## LuNi2B2C in I4/mmm
anisotropic Eliashberg theory in r²SCAN results
Tc (anisotropic Eliashberg, r2SCAN): 21.8 K
experiment: superconducting temperature = 16.6 K

## Na4B5C5 in Cm
anisotropic Eliashberg theory in r²SCAN results
Tc (anisotropic Eliashberg, r2SCAN): 89.3 K

## HoScRu₂B₄ in Pmn2₁, #31
anisotropic Eliashberg theory in r²SCAN results
Tc (anisotropic Eliashberg, r2SCAN): 19.5 K

## SrCa₃Al₃Si₅ in Pmm2, #25
anisotropic Eliashberg theory in r²SCAN results
Tc (anisotropic Eliashberg, r2SCAN): 5.1 K